Simulation summary

crystal & space group & case & functional & remark & result \\
\hline
amorphous Al2O3 on amorphous InGaZnO4 & - & In atom (bonded to 4 O at 2.03 to 2.11 Å and 1 F at 2.28 Å; bonded to the added F; 1.3 Å into the amorphous InGaZnO4 from the interface) at an O vacancy with added H and F (charge +2; 0.1 Å into the amorphous Al2O3 from the interface) in a stack & PBEsol ΔSCF on HSE06 geometries & atoms' shifts narrowly missed their lab check; one small model of the interface; includes a wider rearrangement of the stack & In 3d core-level shift (CLS) referenced to the same atom in the defect-free cell 0.24 eV; initial-state part of the defect-induced In 3d BE shift (same atom, with vs. without the defect) 0.19 eV; screening part of the defect-induced In 3d core-level shift (same atom, with vs. without the defect) 0.05 eV \\
amorphous Ga-Zn mixed oxide with a molar Ga-to-Zn ratio of 5:1 & - & Zn atom (bonded to 4 O; 2.87 Å from the defect) at interstitial H (charge +1; as a hydroxyl; nearest metals Ga at 2.4 Å, Ga at 2.4 Å, Ga at 2.8 Å, Zn at 2.9 Å and Ga at 3.0 Å) & HSE06 on r²SCAN geometries & such values missed their lab check; a learned potential made the glass; the sign means little, as η is near 1 & nuclear quadrupole coupling constant C_Q of ⁶⁷Zn 16.8 MHz \\
a-In–Ga–Zn–O with cation ratio In:Ga:Zn = 1:3:6 & - & O atom (of those within 4 Å) whose 1s level changes most at an O vacancy holding two H (charge 0) & LAK on r²SCAN geometries & such values missed their lab check; a learned potential made the glass; some sites include a lasting rearrangement of the glass & mean abs(C_Q) of ¹⁷O over 8 sites 3.80 MHz; min abs(C_Q) of ¹⁷O over 8 sites 2.44 MHz; largest absolute ¹⁷O NQCC (C_Q) of 8 oxygen sites 5.54 MHz; 1σ spread in the magnitude of C_Q(¹⁷O) across 8 sites 1.11 MHz \\
aqueous SiH(SiH$_{3}$)$_{2}$-H + H2O reaction (Si-H cleavage, Si cluster model) & - & pure water, 6 explicit water molecules added, via the associative pathway & ωB97M-V/C-PCM//B3LYP-D4 & this method missed its lab check; in ωB97M-V/SMD it lies below a neighboring minimum, so is no barrier from that side & Gibbs free energy of the first transition state (Si-O bond formation and 2 H transfers) relative to the separated reactants at 25 °C 111.6 kJ mol⁻¹ \\
HfZrO4 & Pc & C on O's site next to Mg on Hf's site, polar orthorhombic phase, Hf and Zr in alternate (001) planes, charge +1, spin 1/2, on the O site with 2 Hf and 1 Zr at a mean 2.11 Å, about C1 symmetry, nucleus: Zr with 7 O at 2.10 to 2.30 Å, 2.98 Å from the atom with the most spin & DD-PBE0 on HSE06 geometries & this charge is never the stable one; the isotropic part is numerically unsure by about 3 MHz; the isotropic part lacks core polarization & ⁹¹Zr Fermi contact term A$_{iso}$ -20.6 MHz \\
β-N$_{4}$Si$_{3}$ & P6$_{3}$/m & pair made of hafnium on the silicon site and a silicon antisite on the nitrogen site, charge -2, spin 1/2, on the N site with 3 Si at a mean 1.74 Å, about C1 symmetry, nucleus: Si with 1 N at 2.21 Å and 2 Si at 2.39 to 2.46 Å, part of the defect and with the most spin & PBEsol on HSE06 geometries & - & local spin population from Voronoi analysis 0.269 electrons \\
baddeleyite-type HfO$_{2}$ & - & pair made of lanthanum on the hafnium site and tantalum on the hafnium site, charge -1, spin 1/2, about C1 symmetry, nucleus: Hf with 7 O at 2.06 to 2.26 Å, 3.41 Å from the atom with the most spin & PBEsol on HSE06 geometries & hardly checked against measurements for such a metal; the isotropic part lacks core polarization & ¹⁷⁷Hf isotropic hyperfine parameter a$_{iso}$ 12.6 MHz; ¹⁷⁷Hf dipolar HFC A$_{dip}$ (A∥ = A$_{iso}$ + 2A_dip) 0.53 MHz \\
hydroxylated α-Al$_{2}$O$_{3}$(0001), with 15.3 bridging OH per nm² & - & reaction O-H* + TiCp(NMe2)3 → O-Ti(C5H5)(NMe2)2* + HNMe2 (first ligand exchange), in-plane supercell area of 1.37 nm² & transition-state theory on HSE06-D3(BJ)//r²SCAN+rVV10 & r2SCAN+rVV10 missed its lab check on barriers; a lower path may exist & log10(k/s⁻¹) from the adsorbed state at 100 °C -7.1; log10(k/s⁻¹) from the adsorbed state at 200 °C -2.9; log10(k/s⁻¹) from the adsorbed state at 300 °C -0.2; log10(k/s⁻¹) from the adsorbed state at 400 °C 1.7 \\
interstitial-type H defect near the boundary of non-crystalline La$_{2}$O$_{3}$ on non-crystalline SiO$_{2}$ & - & located 1.6 Å from interface 2 within a-La$_{2}$O$_{3}$, at q = +1 bonded to 1 La + 1 O, at q = -1 bonded to 4 La, E$_{F}$ at the amorphous La$_{2}$O$_{3}$ VBM, vs molecular H$_{2}$ & HSE & one site in one model; the H stays a proton, with its electrons on the stack's own atoms; not checked against measurements & defect formation energy E$_{f}$ for q = 0 0.79 eV \\
NbOI$_{2}$-structured monolayer HfOF$_{2}$ & - & optimized after seeding polar displacements & r²SCAN+rVV10 & not checked against measurements; it has no polar well; another form is lower than the polar one & shortest Hf–O interatomic distance for Hf with 6 neighbours 1.96 angstrom; longest Hf–O bond length (6-fold coordinated Hf) 1.97 angstrom; d(Hf–F) for 6-fold coordinated Hf 2.09 angstrom \\
diamond-cubic Ge & Fd$\bar{3}$m & pair made of a substitutional carbon impurity and a vacancy, at the experimental lattice parameters, charge state -2, C_3v symmetry & r²SCAN & - & mean C–Ge distance over 3 neighbors of the defect C atom in a 64-site cell with one k-point 1.993 angstrom; total magnetic moment (spin contribution) 2 μB \\
InGaZnO$_{4}$ (space group R3m) with 6.25% Tl substitution on the Zn sublattice (7.7×10²⁰ cm⁻³) & - & layered Ga/Zn ordering, periodically repeated neutral impurities, r2SCAN lattice of the pure host crystal, spin-orbit coupling not included & LAK on r²SCAN geometries & not checked against measurements; one dopant per cell can't show mixed charge states & free-electron count per dopant 1 \\
one Ga atom on suspended single-layer 1H-WSe$_{2}$ with two adjacent Se2 double vacancies, each an empty column & - & - & RPBE on r²SCAN+rVV10 geometries & not checked against measurements; leaving the opening costs more & barrier to cross the sheet from its landing position 1.27 eV; penetration barrier through the sheet from the most stable site 0.92 eV \\
hexagonal La2O3 & P-3m1 & N on O's site next to Si on La's site, charge 0, at a 4-fold site of O, C1 but nearly Cs symmetry, local vibrational mode: the 3rd highest of 5 & r²SCAN & - & fraction of the mode's kinetic energy on an O atom 1.68 Å from the defect's Si (larger fraction of 2 such atoms) 0.34; fractional contribution to the mode's kinetic energy from the smaller contributor of 2 oxygen atoms 1.68 Å from the defect's silicon 0.28; fraction of the mode's kinetic energy on one O atom 1.70 Å from the defect Si atom 0.20; mode kinetic energy fraction on the defect Si 0.10; mode kinetic energy fraction on the defect N 0.07 \\
c-Si & - & pair made of a substitutional bismuth impurity and a fluorine interstitial defect, lowest formation energy configuration for each q & DD-r²SCAN & - & lowest eigenvalue of the elastic dipole tensor in charge state 0 (positive for lattice expansion) 14.2 eV; P$_{2}$ (q = 0), elastic dipole tensor eigenvalue with P$_{1}$ ≤ P$_{2}$ ≤ P$_{3}$ (positive for expansion) 14.2 eV; highest principal component of the elastic dipole tensor, P$_{max}$ (charge state 0, positive for expansion of the host) 14.5 eV \\
hafnon (HfO$_{4}$Si) & - & pair made of aluminum on the silicon site and nitrogen on the oxygen site, charge +1, spin 1/2, about C1 symmetry, nucleus: N with 1 O at 1.43 Å, 1 Al at 1.94 Å and 1 Hf at 2.15 Å, part of the defect and with the most spin & HSE & this charge is never the stable one & isotropic ¹⁴N hfcc 37.3 MHz; dipolar hyperfine coupling T of ¹⁴N (A∥ = A$_{iso}$ + 2T) 43.4 MHz; quadrupolar coupling constant C$_{Q}$ for nitrogen-14 -7.75 MHz; EFG asymmetry parameter η 0.57; local spin population from Voronoi analysis 0.834 electrons; s contribution to the site's PAW-sphere spin magnetisation 0.024 electrons \\